At the DFT-HSE06 level, monoclinic KAgZrS<sub>3</sub> in No. 11 shows a calculated bandgap of 1.65 eV.
At the DFT-HSE06 level, orthorhombic ThFe<sub>2</sub>SiC in No. 63 shows a calculated bandgap of 0.00 eV.
At the DFT-HSE06 level, Na2Ag2MnCl6 in C2/m shows a calculated bandgap of 4.04 eV.
According to DFT-HSE06, cubic Sn<sub>6</sub>SiO<sub>8</sub> in No. 216 has a calculated bandgap of 2.20 eV.
At the DFT-HSE06 level, tetragonal BaSrRhO<sub>4</sub> in No. 107 shows a calculated bandgap of 0.00 eV.
At the DFT-HSE06 level, hexagonal Ca<sub>2</sub>ZnP<sub>2</sub> in No. 194 shows a calculated bandgap of 1.18 eV.
At the DFT-HSE06 level, tetragonal CaMgZn<sub>2</sub>O<sub>4</sub> in No. 121 shows a calculated bandgap of 3.61 eV.
At the DFT-HSE06 level, BiWO4F in C2/m shows a calculated bandgap of 5.38 eV.
According to DFT-HSE06, monoclinic Na<sub>3</sub>Pu<sub>2</sub>Cl<sub>8</sub> in No. 12 has a calculated bandgap of 0.53 eV.
According to DFT-HSE06, orthorhombic Rb<sub>2</sub>LiVSe<sub>4</sub> in No. 70 has a calculated bandgap of 2.07 eV.
According to DFT-r2SCAN, Sc2PtGe in P21/m has a calculated bandgap of 0.00 eV.
At the DFT-r2SCAN level, Sr6MgGa2 in Immm shows a calculated bandgap of 0.00 eV.
At the DFT-HSE06 level, monoclinic ZnH<sub>2</sub>Se<sub>2</sub>O<sub>8</sub> in No. 14 shows a calculated bandgap of 5.17 eV.
According to DFT-HSE06, rhombohedral YZnAsS in No. 166 has a calculated bandgap of 0.95 eV.
According to DFT-r2SCAN, tetragonal Y<sub>2</sub>Pt<sub>4</sub>SnGe<sub>3</sub> in No. 115 has a calculated bandgap of 0.00 eV.
At the DFT-HSE06 level, trigonal dipotassium sulfite in No. 164 shows a calculated bandgap of 6.38 eV.